Simulation summary

compound & space group & functional & result \\
\hline
CuFe3S5 & Cc & r²SCAN & energy of formation -0.50 eV/atom \\
orthorhombic USeS & Pnma & GGA-PBE & volume 21.6 Å³/atom \\
triclinic BeNiF₅ & P1 & r2SCAN+U & energy of formation -2.53 eV/atom \\
orthorhombic Ni(OH)₂ & Pmn2₁ & HSE & net moment 0.00 μB/atom \\
tetragonal CuMn₂GaTe₄ & I-42m & r2SCAN+rVV10 & volume 28.7 Å³/atom \\
Cs2HfS3 & Cmcm & r²SCAN & net moment 0.00 μB/atom \\
tetragonal Ti₂Ga₂Al₃Ge & P4mm & r²SCAN & net moment 0.00 μB/atom \\
tetragonal CuNi₄O₅ & I4/m & r²SCAN & computed least direct gap 0.64 eV \\
CuFeF6 & P-31c & r2SCAN+U & net moment 0.38 μB/atom \\
orthorhombic Rb₂KFeF₅ & Pmm2 & r2SCAN+U & largest atomic moment 3.46 μB; magnetisation 0.00 T; lead of parallel spins over the best other order -27 meV per magnetic atom \\
CsLiFe2S4 & Cm & r²SCAN & energy of formation -0.91 eV/atom \\
tetragonal KLiIn & I-42m & r²SCAN & energy of formation -0.21 eV/atom \\
triclinic NaMn₂SbTe & P1 & r2SCAN+rVV10 & volume 26.9 Å³/atom \\
trigonal GaCrWO₆ & P321 & r2SCAN+U & density 7.19 g/cm³; energy above competing phases 64 meV/atom \\
monoclinic Rb₂Ag₄S₃ & C2/m & r²SCAN & volume 24.3 Å³/atom \\
orthorhombic Cs₂K₂OF₂ & Cmmm & r²SCAN & net moment 0.00 μB/atom \\